Calculated properties

* Sc2FeSi2 [C2/m], (010) surface, 3.9 Å film: DFT (PBEsol) density of states within about 0.2 eV of the Fermi level 0.984 states/eV per atom
* hexagonal BaAgBi (112̄0) surface [P6̄m2, hexagonal], 4.9 Å film: DFT (PBEsol) surface energy 0.65 J/m2
* orthorhombic BeCd₄Te₅ [Imm2, orthorhombic]: r2SCAN meta-GGA volume 32.4 Å³/atom
* trigonal Cs₃ClBr₂ (101̄0) surface [P3̄m1, trigonal], 17.4 Å film: HISS electron affinity 0.83 eV
* Mn2GeBr6 [C2/m], Cu substituting for Mn, 1 in 8: r2SCAN+rVV10 substitution energy 2.72 eV
* monoclinic La₂PtGa [P2₁/m, monoclinic]: MACE-MPA-0 (machine-learned potential) bulk modulus 57 GPa
* Co2Ni [I4/mmm], (110) surface, 6.9 Å film: DFT (PBEsol) magnetic moment 1.39 μB/atom
* trigonal Rb₂AgCoCl₆ [P3̄m1, trigonal]: PET-OMat-S (machine-learned potential) elastic constant C44 0.37 GPa, Poisson's ratio (Hill average) 0.345
* trigonal CaSn₂Te₃ (101̄0) surface [P3̄m1, trigonal], 15.4 Å film: TASK computed band gap 1.33 eV
* tetragonal Sc₂InN₃ [P4/nmm, tetragonal]: DFT (PBEsol) volume 11.7 Å³/atom
* trigonal TbAl₂Ge₂ [P3̄m1, trigonal]: DFT (PBEsol) magnetic moment 1.16 μB/atom
* rhombohedral SnLaBiPbO₆ [R3, rhombohedral]: WC (remark: doubtful: it includes the strain energy of another functional's geometry) energy of mixing from SnBi2PbO6 and SnLa2PbO6 in the R3 structure 2.972 meV/atom
* Ta2WS5Se [Cm]: SCAN+rVV10 density of states within about 0.4 eV of the Fermi level 0.522 states/eV per atom
* orthorhombic BaSrCo₃O₅ [Imm2, orthorhombic]: rigid-ion Morse (force field) (remark: doubtful: it relaxed to a cell whose proportions differ from the given one's by over 8%) transverse speed of sound in a polycrystal 2.644 km/s, elastic Debye temperature 367.6 K
* orthorhombic HfCoSi (001) surface [Pnma, orthorhombic], 7.0 Å film: DFT (PBEsol) density of states within about 0.2 eV of the Fermi level 0.904 states/eV per atom
* monoclinic Ag₂Ga₂SeTe₃ [C2, monoclinic], substitutional antimony impurity at the tellurium site (site 2 of 2), 1 in 12: r2SCAN+D3(BJ)-ATM substitution energy 1.21 eV
* cubic PtBiSe (001) surface [P2₁3, cubic], 6.4 Å film: DFT (PBEsol) surface energy 0.56 J/m2
* mitrofanovite Pt3Te4 [R-3m]: optB88-vdW density of states within about 0.4 eV of the Fermi level 0.348 states/eV per atom
* orthorhombic CsGaH₄ [Pnma, orthorhombic]: DFT-LDA computed widest gap near the Fermi level 4.549 eV, computed gap between filled and empty levels 4.549 eV
* La6Co2Pd [P-31m], (11-20) surface, 10.4 Å film: r2SCAN meta-GGA mean distance to the nearest neighbour 2.620 Å, distance between the film's outermost nuclei 8.877 Å, shortest distance between two atoms 2.278 Å
* rhombohedral Al₂PSb (112̄0) surface [R3m, rhombohedral], 6.2 Å film: HSEsol computed smallest direct gap 0.599 eV
* tetragonal Zr₂NbAu (110) surface [P4/mmm, tetragonal], 7.3 Å film: HSE03 work function 4.06 eV
* monoclinic Sc₆InAlN₈ [Cm, monoclinic], neutral scandium-site vacancy (site 5 of 6), 32-atom cell, from the pure elements: vdW-DF3-opt2 (remark: doubtful: it includes the strain energy of another functional's geometry) formation energy 9.46 eV
* Mg3Zr2 [R-3m], (0001) surface, 12.9 Å film: r2SCAN meta-GGA mean distance to the nearest neighbour 3.212 Å, distance between the film's outermost nuclei 10.51 Å, shortest distance between two atoms 3.208 Å
* orthorhombic Ta₂RuCo₅ [Cmmm, orthorhombic]: OFR2 density of states within about 0.4 eV of the Fermi level 1.036 states/eV per atom
* tetragonal CsInBr₃ [I4/mmm, tetragonal]: r2SCAN meta-GGA lattice constant a 8.149 Å, lattice constant c 11.53 Å
* hexagonal lanthanum bromide, substitutional sulfur impurity at the bromine site, 1 in 18: DFT-LDA net spin moment of the cell 1 μB, largest spin moment on one atom 0.778 μB
* monoclinic CoNi₃B₄ [Pm, monoclinic]: RPA@r2SCAN formation energy -0.17 eV/atom
* tetragonal LaY₄Au₅ (110) surface [P4/mmm, tetragonal], 10.0 Å film: HSE06 hybrid DFT work function 3.22 eV
* monoclinic AsTe₂ [P2₁, monoclinic], neutral arsenic-site vacancy (site 1 of 2), 36-atom cell, As-rich: HSE06+D3(BJ) (remark: doubtful: it includes the strain energy of another functional's geometry) formation energy 1.62 eV
* hexagonal Zr₃MnAl₃Si₂ [P6̄2m, hexagonal], neutral manganese on the silicon site, 27-atom cell: HISS density of states within about 0.4 eV of the Fermi level 0.294 states/eV per atom
* orthorhombic Cu₂InAlO₄ [Pmma, orthorhombic], substitutional silver impurity at the copper site (site 1 of 2), 1 in 8: mBEEF (remark: doubtful: it includes the strain energy of another functional's geometry) substitution energy 0.45 eV